First-principles data

Pd8Pt2Bi [C2/m] by r2SCAN → imaginary part of the interband dielectric function at 3 eV 11, imaginary part of the interband dielectric function at 5 eV 5.1
Zr3NbZn2 [Cmmm] by r2SCAN → imaginary part of the interband dielectric function at 0.5 eV 111, imaginary part of the interband dielectric function at 0.75 eV 66, imaginary part of the interband dielectric function at 1 eV 37, imaginary part of the interband dielectric function at 1.25 eV 27, imaginary part of the interband dielectric function at 1.5 eV 22, imaginary part of the interband dielectric function at 2 eV 22
bcc dysprosium by r2SCAN → imaginary part of the interband dielectric function at 0.5 eV 19, imaginary part of the interband dielectric function at 0.75 eV 13, imaginary part of the interband dielectric function at 1 eV 13, imaginary part of the interband dielectric function at 1.25 eV 12, imaginary part of the interband dielectric function at 1.5 eV 11, imaginary part of the interband dielectric function at 2 eV 13
SrPdSn2 [Cmcm] by r2SCAN → imaginary part of the interband dielectric function at 3 eV 15, imaginary part of the interband dielectric function at 5 eV 5.2
Hf2ZrRh3 [P4/mmm] by r2SCAN → imaginary part of the interband dielectric function at 0.5 eV 77, imaginary part of the interband dielectric function at 0.75 eV 70, imaginary part of the interband dielectric function at 1 eV 36, imaginary part of the interband dielectric function at 1.25 eV 21, imaginary part of the interband dielectric function at 1.5 eV 18, imaginary part of the interband dielectric function at 2 eV 13
IrPdGa2 [P4/mmm] by r2SCAN → imaginary part of the interband dielectric function at 0.5 eV 16, imaginary part of the interband dielectric function at 0.75 eV 17, imaginary part of the interband dielectric function at 1 eV 15, imaginary part of the interband dielectric function at 1.25 eV 12, imaginary part of the interband dielectric function at 1.5 eV 13, imaginary part of the interband dielectric function at 2 eV 16
CaAg2Ge2 [P4/nmm] by r2SCAN → imaginary part of the interband dielectric function at 0.5 eV 95, imaginary part of the interband dielectric function at 0.75 eV 43, imaginary part of the interband dielectric function at 1 eV 44, imaginary part of the interband dielectric function at 1.25 eV 17, imaginary part of the interband dielectric function at 1.5 eV 13, imaginary part of the interband dielectric function at 2 eV 6.3
Tm5Ge3C [P63/mcm] by r2SCAN → imaginary part of the interband dielectric function at 3 eV 11, imaginary part of the interband dielectric function at 5 eV 8.2
Ba3Pd4Zn2 [C2/m] by r2SCAN → imaginary part of the interband dielectric function at 0.5 eV 60, imaginary part of the interband dielectric function at 0.75 eV 35, imaginary part of the interband dielectric function at 1 eV 23, imaginary part of the interband dielectric function at 1.25 eV 19, imaginary part of the interband dielectric function at 1.5 eV 13, imaginary part of the interband dielectric function at 2 eV 9.7
CaGaAs [Cmcm] by r2SCAN → imaginary part of the interband dielectric function at 3 eV 19, imaginary part of the interband dielectric function at 5 eV 10
Cu7Ag [C2/m] by r2SCAN → imaginary part of the interband dielectric function at 0.5 eV 13, imaginary part of the interband dielectric function at 0.75 eV 3.8, imaginary part of the interband dielectric function at 1 eV 1.5, imaginary part of the interband dielectric function at 1.25 eV 0.78, imaginary part of the interband dielectric function at 1.5 eV 0.52, imaginary part of the interband dielectric function at 2 eV 6.9
Ba3SrZn4 [P4/mmm] by r2SCAN → imaginary part of the interband dielectric function at 0.5 eV 48, imaginary part of the interband dielectric function at 0.75 eV 33, imaginary part of the interband dielectric function at 1 eV 28, imaginary part of the interband dielectric function at 1.25 eV 16, imaginary part of the interband dielectric function at 1.5 eV 10, imaginary part of the interband dielectric function at 2 eV 12
FeRuAl2 [P4/mmm] by r2SCAN → imaginary part of the interband dielectric function at 0.5 eV 71, imaginary part of the interband dielectric function at 0.75 eV 50, imaginary part of the interband dielectric function at 1 eV 27, imaginary part of the interband dielectric function at 1.25 eV 22, imaginary part of the interband dielectric function at 1.5 eV 32, imaginary part of the interband dielectric function at 2 eV 20
SrLaSi3 [Cmcm] by r2SCAN → imaginary part of the interband dielectric function at 0.5 eV 63, imaginary part of the interband dielectric function at 0.75 eV 38, imaginary part of the interband dielectric function at 1 eV 32, imaginary part of the interband dielectric function at 1.25 eV 24, imaginary part of the interband dielectric function at 1.5 eV 17, imaginary part of the interband dielectric function at 2 eV 10
YZr3 [Cmcm] by r2SCAN → imaginary part of the interband dielectric function at 3 eV 15, imaginary part of the interband dielectric function at 5 eV 6.5
ScAgGa4 [Immm] by r2SCAN → imaginary part of the interband dielectric function at 0.5 eV 57, imaginary part of the interband dielectric function at 0.75 eV 57, imaginary part of the interband dielectric function at 1 eV 39, imaginary part of the interband dielectric function at 1.25 eV 41, imaginary part of the interband dielectric function at 1.5 eV 37, imaginary part of the interband dielectric function at 2 eV 28
SrPd4Al8 [I4/mmm] by r2SCAN → imaginary part of the interband dielectric function at 3 eV 16, imaginary part of the interband dielectric function at 5 eV 6.4
LaAg6Zn2 [P4/mmm] by r2SCAN → imaginary part of the interband dielectric function at 0.5 eV 104, imaginary part of the interband dielectric function at 0.75 eV 94, imaginary part of the interband dielectric function at 1 eV 57, imaginary part of the interband dielectric function at 1.25 eV 40, imaginary part of the interband dielectric function at 1.5 eV 21, imaginary part of the interband dielectric function at 2 eV 10
MgIn2Ga3 [C2/c] by r2SCAN → imaginary part of the interband dielectric function at 3 eV 6.5, imaginary part of the interband dielectric function at 5 eV 1.3
Pd5AuIn6 [Cmmm] by r2SCAN → imaginary part of the interband dielectric function at 3 eV 8.6, imaginary part of the interband dielectric function at 5 eV 7.5
PdTe (palladium monotelluride) [Fm-3m] by r2SCAN → imaginary part of the interband dielectric function at 3 eV 6.7, imaginary part of the interband dielectric function at 5 eV 5.5
Mg3PdAu4 [P4/mmm] by r2SCAN → imaginary part of the interband dielectric function at 0.5 eV 111, imaginary part of the interband dielectric function at 0.75 eV 55, imaginary part of the interband dielectric function at 1 eV 22, imaginary part of the interband dielectric function at 1.25 eV 15, imaginary part of the interband dielectric function at 1.5 eV 15, imaginary part of the interband dielectric function at 2 eV 9.6
Y3Mg3PtGe2 [P-62m] by r2SCAN → imaginary part of the interband dielectric function at 0.5 eV 23, imaginary part of the interband dielectric function at 0.75 eV 24, imaginary part of the interband dielectric function at 1 eV 28, imaginary part of the interband dielectric function at 1.25 eV 18, imaginary part of the interband dielectric function at 1.5 eV 18, imaginary part of the interband dielectric function at 2 eV 20
Zr2Ni6Zn [C2/m] by r2SCAN → imaginary part of the interband dielectric function at 3 eV 17, imaginary part of the interband dielectric function at 5 eV 8.1